DFT results

PBEsol at r2SCAN's lattice run on zinc-blende GaAs in F-43m, N on As's site next to Zn on Ga's site, charge -1, C3v symmetry, local vibrational mode: the 2nd highest of 2 finished: harmonic wavenumber (64-site cell, one k-point) = 422 cm-1
rev-vdW-DF2 run on HfO2(001) (monoclinic, hydroxylated, 7.6 bridging OH/nm²), band of the antisymmetric Hf-O stretch of O bonded to three Hf (the 3rd highest in wavenumber of 3 such; one mode per cell) at the reacting site before the step O-H* + (O)2HfCl2* → (O)3HfCl* + HCl (earlier: HfCl4 binds at O-H and loses Cl as HCl, then the grafted group loses Cl as HCl to another O-H; one surface proton had also moved), supercell cross-section 1.1 nm² (remark: such values missed their lab check in r2SCAN+rVV10; less sure, as it couples to atoms that were held) finished: harmonic wavenumber = 583 cm-1
HSE06 at r2SCAN's lattice run on wurtzite zinc(II) oxide, complex formed by Al on the Zn site and Mg on the Zn site, charge +1, Cs symmetry, local vibrational mode: the highest of 9 (remark: its lab check passed, but had no case like this) finished: harmonic wavenumber = 700 cm-1
rev-vdW-DF2 run on W(110) with 0.5 ML O in threefold hollows, (2×1), band of the W-O stretch of O bonded to Hf and three W (mixed with the Hf-O stretch of O bonded to Hf and three W; Hf-O stretch of O bonded to Hf and two W; the highest in wavenumber of 3 such; one mode per cell) at the reacting site after the step HfCl4 → HfCl3* + Cl*, supercell cross-section 1.1 nm² (remark: such values missed their lab check in r2SCAN+rVV10; the product may have lower forms) finished: harmonic wavenumber = 551 cm-1
r2SCAN meta-GGA run on hexagonal lanthanum(III) oxide in P-3m1, complex formed by Y on the La site and an interstitial H atom, charge -1, Cs symmetry, local vibrational mode: the 2nd highest of 4 finished: harmonic wavenumber = 967 cm-1, harmonic wavenumber (70-site cell, one k-point) = 969 cm-1, harmonic wavenumber (D in place of the defect's H) = 708 cm-1
r2SCAN+rVV10 run on β-Si3N4(0001) with 6.0 NH2 and 6.0 NH per nm², band of the antisymmetric Mo-F stretch of F bonded to Mo (mixed with the motion of the slab's own bonds; 2 modes per cell) at the reacting site after the step N-H* + MoF6 → N-MoF5* + HF, 1.5 nm² cell (remark: such values missed their lab check in r2SCAN+rVV10; other bonds also changed, which the equation doesn't show; the product may have lower forms; less sure, as it couples to atoms that were held) finished: harmonic wavenumber (intensity-weighted mean) = 614 cm-1, harmonic wavenumber with D in place of H = 620 cm-1
PBEsol at r2SCAN's lattice run on zinc-blende GaP in F-43m, N on P's site next to Zn on Ga's site, charge -1, C3v symmetry, local vibrational mode: the 2nd highest of 2 finished: harmonic wavenumber (64-site cell, one k-point) = 440 cm-1
rev-vdW-DF2 run on amorphous InGaZnO4 surface with 6.9 OH groups per nm², band of the C-C stretch of CH3 bonded to C (mixed with the rock of CH3 bonded to C; antisymmetric N-C stretch of CH2 bonded to C and N; the higher in wavenumber of 2 such; one mode per cell) at the reacting site before the step O-H* + O-SiH2(NEt2)* → (O)2SiH2* + HNEt2 (earlier: SiH2(NEt2)2 binds at O-H and loses NEt2 as HNEt2), supercell cross-section 1.2 nm² (remark: such values missed their lab check in r2SCAN+rVV10; one small patch, and a learned potential made the glass) finished: harmonic wavenumber = 1045 cm-1
r2SCAN meta-GGA run on β-Ga2O3 in C2/m, Mg on Ga's site next to Si on Ga's site, charge 0, at a 6-fold site of Ga and a 4-fold site of Ga, C1 symmetry, local vibrational mode: the 2nd highest of 4, mainly a stretch of O-Si (remark: its lab check passed, but had no case like this) finished: harmonic wavenumber = 884 cm-1, harmonic wavenumber (³⁰Si in place of ²⁸Si at the defect's Si) = 874 cm-1, harmonic wavenumber (¹⁸O in place of ¹⁶O at an O 1.65 Å from the defect's Si) = 868 cm-1
DFT (PBEsol) run on SiO2(101) (α-cristobalite, 4.9 single silanols/nm²), band of the Si-O stretch of O bonded to Hf and Si (mixed with the bend of OH bonded to Hf and Si; one mode per cell) at the reacting site after the step O-HfCl2(OH)* + H2O → O-HfCl(OH)2* + HCl (earlier: HfCl4 binds at O-H and loses Cl as HCl, then H2O replaces the grafted group's Cl with OH, releasing HCl), supercell cross-section 1.6 nm² (remark: such values missed their lab check in r2SCAN+rVV10; the product may have lower forms) finished: harmonic wavenumber = 974 cm-1
DFT (PBEsol) run on bare molybdenum (110) substrate, band of the rock of CH3 bonded to N (mixed with the antisymmetric N-C stretch of CH3 bonded to N; the 4th highest in wavenumber of 4 such; one mode per cell) at the reacting site after the step SiMe3(NMe2) → SiMe3* + NMe2*, supercell cross-section 1.1 nm² (remark: such values missed their lab check in r2SCAN+rVV10; the product may have lower forms) finished: harmonic wavenumber = 993 cm-1
DFT (PBEsol) run on Ru(0001) surface with a (2×2) overlayer of O in hcp hollows at 0.25 ML coverage, band of the umbrella of CH3 bonded to Pt (the higher in wavenumber of 2 such; one mode per cell) at the reacting site after the step Pt(MeCp)Me3 → C9H15Pt* + H* (Pt(MeCp)Me3 dissociates at a C-H bond of the ring's methyl), supercell cross-section 1.0 nm² (remark: such values missed their lab check in r2SCAN+rVV10; the product may have lower forms) finished: harmonic wavenumber = 1225 cm-1
DFT (PBEsol) run on bare iridium (111) substrate, band of the Ir-H stretch of IrH bonded to 9 Ir (one mode per cell) at the reacting site after the step H2O → OH* + H* (H2O dissociates at a bond to H), supercell cross-section 1.0 nm² (remark: such values missed their lab check in r2SCAN+rVV10; the product may have lower forms) finished: harmonic wavenumber = 2103 cm-1
HSE06 hybrid DFT run on molybdenite (molybdenum(IV) sulfide) in P6_3/mmc, C on the S site, 2H polytype, at the measured lattice, charge -1, C3v symmetry, local vibrational mode: the 2nd highest of 2, mainly a stretch of Mo-C, degenerate finished: harmonic wavenumber = 592 cm-1
RPBE at r2SCAN's lattice run on tetragonal SrTiO3 in I4/mcm, vacancy of O next to interstitial H, charge +1, Cs but nearly C2v symmetry, local vibrational mode: the 2nd highest of 3, a bend or wag of H across its bonds to Ti and Ti (remark: the perfect host has unstable modes in r2SCAN; the H fills the vacancy; may lie within the host's longitudinal optical band) finished: harmonic wavenumber (70-site cell, one k-point) = 859 cm-1
r2SCAN meta-GGA run on alpha-quartz germanium oxide, P on the Ge site, charge +1, C2 symmetry, local vibrational mode: the 3rd highest of 9 (remark: its lab check passed, but had no case like this) finished: harmonic wavenumber = 1073 cm-1